{"formula": "LiNiSSe", "sg": "P3m1", "xc": "PET-OMat-S (machine-learned potential)", "formation energy per atom [eV/atom]": -0.61}
{"formula": "ScInAl2N4", "sg": "P4/mmm", "xc": "DFT-LDA", "remark": "doubtful: it includes the strain energy of another functional's geometry", "formation energy per atom [eV/atom]": -1.19}
{"formula": "BaSrHf2O6", "sg": "P4/mmm", "xc": "DFT (PBE)", "remark": "doubtful: it includes the strain energy of another functional's geometry", "formation energy per atom [eV/atom]": -3.42}
{"formula": "V6FePd", "sg": "Pm-3", "xc": "DFT (PBEsol)", "formation energy per atom [eV/atom]": -0.18}